DFT results

Cs2Li2TiO4 [P-1], neutral O vacancy (site 3 of 4), 36-atom cell; HSE06; calculated widest gap near the Fermi level: 3.009 eV; calculated gap between filled and empty levels: 2.214 eV
Y2BiSbO8 [Cmmm]; HLE17; calculated widest gap near the Fermi level: 1.503 eV; calculated gap between filled and empty levels: 0.679 eV
half-Heusler GdNiSb; HSE06; calculated widest gap near the Fermi level: 0.363 eV; calculated gap between filled and empty levels: 0.363 eV; largest spin moment on one atom: 6.918 μB
Zn5In2S8 [I-4m2]; HSE06; calculated widest gap near the Fermi level: 2.600 eV; calculated gap between filled and empty levels: 2.600 eV [measured: Zn5In2S8 (hexagonal): band gap 2.84 eV]
beta-lithium iron phosphate; HSE06 (remark: doubtful); calculated widest gap near the Fermi level: 3.307 eV
double perovskite Sr2CoNbO6 [Fm-3m]; HSE06; calculated widest gap near the Fermi level: 3.651 eV; calculated gap between filled and empty levels: 3.651 eV
rhombohedral antimony telluride; PBE0; calculated widest gap near the Fermi level: 0.914 eV; calculated gap between filled and empty levels: 0.914 eV [measured: band gap 0.3 eV (tetradymite, 298 K)]
hexagonal Ga2S3 [P61]; DD-r²SCANH; calculated widest gap near the Fermi level: 3.479 eV; calculated gap between filled and empty levels: 3.479 eV [measured: Ga2S3 (α): band gap 3.42 eV (77 K, transmission and reflectivity)]